Computed values

We ran r2SCAN on Sc2ZnAl3 [R-3m] (remark: without LO-TO splitting) and found that its ω_max(Γ) is 452 cm⁻¹.

When TiGeSi2O8 [Immm] (-0.8% biaxial strain in the (001) plane) is calculated with r2SCAN, the lowest zone-centre optic mode frequency (negative when imaginary) is 127.8 cm⁻¹, the mean high-frequency relative permittivity is 4.348 and the polarization-averaged long-wavelength refractive index is 2.085.

When Ti2RhPtGa2 [P-6m2] is calculated with r²SCAN+SOC, the formation energy is -0.83 eV atom⁻¹.

We ran PBEsol on Cd4SnS4Te [R3m] and found that its second-order elastic constant C33 is 107.8 GPa, its second-order elastic constant C44 is 32.81 GPa, its Voigt-Reuss-Hill Poisson ratio ν_VRH is 0.323, its polycrystalline longitudinal sound velocity is 4.202 km/s, its transverse acoustic velocity vT in polycrystalline form is 2.151 km/s and its θD from the mean sound velocity is 257.1 K.

We ran BEEF-vdW on Sc3CoIn2 [P4/mmm] and found that its average volume per atom is 20.4 A^3/atom.

We ran PBEsol on Ti3CuN2 [P6_3/mmc] and found that its lowest zone-centre optic mode frequency (negative when imaginary) is 54.78 cm⁻¹.

When Ba3SrSi2S8 [C2] is calculated with r²SCAN+SOC, the formation energy is -1.85 eV atom⁻¹.

When Ba2SrTl3S3Cl3 [Cm] is calculated with optPBE-vdW, the electron effective mass is 0.37 m_e.

When Mg3Y2O6 [R3m] is calculated with r²SCAN+D3(BJ)-ATM, the calculated smallest valence-to-conduction band gap at the same k-point is 2.747 eV.

When RbHgScF6 [P312] (+2.4% strain along [11-20], no Poisson relaxation) is calculated with r2SCAN, the average nearest-neighbor distance is 2.156 angstrom, the distance from rubidium to the closest atom in its first coordination shell is 2.861 angstrom and the longest Rb bond length in the first coordination shell is 2.894 angstrom.

When LiAgIn2S4 [I-4] (constrained to the LiAgGa2S4 lattice) is calculated with PBEsol (remark: without LO-TO splitting), the ω_max(Γ) is 499 cm⁻¹.

We ran PBEsol on GeTaSi2C3Sn [Cm] and found that its bulk modulus B0 is 139 GPa.

When HfSn3S4Se4 [P3m1] is calculated with r²SCAN+D3(BJ), the theoretical density is 5.495 g/cm³, the average nearest-neighbor distance is 2.591 angstrom, the lattice parameter along the a axis is 7.483 angstrom, the lattice constant c is 6.099 angstrom and the mean bond length between the Hf site and its 6 nearest neighbours is 2.632 angstrom.

When TeSe3O8 [Ama2] is calculated with HSE06+D3(BJ) (remark: doubtful: the cell and its end members may not have kept one structure), the alloy formation enthalpy from the P42/mbc parent compounds SeO2 and TeO2 is 2.352 meV/atom.

When InAl5As4Sb2 [P3m1] is calculated with LAK (remark: doubtful: the gap is so narrow that the bands may be inverted), the mh* (harmonic average over directions) is 0.251 m_e.

We ran r2SCAN on SnHgS2 [R3m] and found that its electron effective mass is 0.18 m_e.

We ran PBEsol on Na6B2AsP3 [R3] (remark: without LO-TO splitting) and found that its ω_max(Γ) is 1082 cm⁻¹.

We ran HISS on Sr2CoAuP2 [P-6m2] (remark: doubtful: the run may have ended in a false, metastable or unconverged electronic or spin state; without LO-TO splitting) and found that its ω_max(Γ) is 267 cm⁻¹.

When Hg2PbSSe2 [P3m1] is calculated with r2SCAN, the calculated smallest valence-to-conduction band gap at the same k-point is 0.291 eV.

We ran HSE06 on Cd5OTe4 [I-4m2] and found that its lowest zone-centre optic mode frequency (negative when imaginary) is 23.89 cm⁻¹.

We ran PET-OMat-S (machine-learned potential) on Au2GeTe3 [Imm2] and found that its isotropic shear modulus μ (Hill approximation) is 12.12 GPa, its E_VRH is 33.47 GPa, its Voigt-Reuss-Hill Poisson ratio ν_VRH is 0.381, its polycrystalline longitudinal sound velocity is 2.896 km/s, its transverse acoustic velocity vT in polycrystalline form is 1.272 km/s and its θD from the mean sound velocity is 135.5 K.

When Al2GeS [I-42d] is calculated with HSE06, the calculated energy band gap is 1.77 eV.

We ran r2SCAN on Ta2Nb3V [R-3m] and found that its formation energy is 0.07 eV atom⁻¹.

When CsZnScF6 [P312] is calculated with LDA (remark: doubtful), the mh* (harmonic average over directions) is 5.944 m_e.

When Hf2In2N [R-3m] (at 8 GPa) is calculated with r2SCAN, the D(E) averaged from about 0.2 eV below to about 0.2 eV above EF is 0.347 states/eV per atom.

When ZrCu2 [Cmcm] is calculated with MACE-MPA-0 (machine-learned potential), the formation energy is -0.07 eV atom⁻¹.

When CoPt8 [I4/mmm] (P = 5 GPa) is calculated with LDA (VWN), the D(E) averaged from about 0.2 eV below to about 0.2 eV above EF is 1.433 states/eV per atom, the spin polarisation near the Fermi level is -34.60 % and the largest local spin magnetic moment μ_spin is 2.058 Bohr magnetons.

When Pt5Pb [Cmmm] is calculated with PBEsol, the average volume per atom is 16.2 A^3/atom.

When Zr3S2Se4 [R3] (-1% uniaxial strain along [0001]) is calculated with PET-OMat-S+D3(BJ) (machine-learned potential) (remark: without LO-TO splitting), the ω_max(Γ) is 309 cm⁻¹.

When CdSn [Pm-3m] (on the lattice of InSn) is calculated with HSE06, the calculated energy band gap is 0.00 eV.

We ran rVV10 on SrCa3Te2S2 [Cmmm] (under biaxial strain of +1.5% in the (001) plane) and found that its calculated energy band gap is 1.71 eV.

We ran rev-vdW-DF2 on Sr2CoIrIn4 [Amm2] and found that its D(E) averaged from about 0.4 eV below to about 0.4 eV above EF is 0.739 states/eV per atom.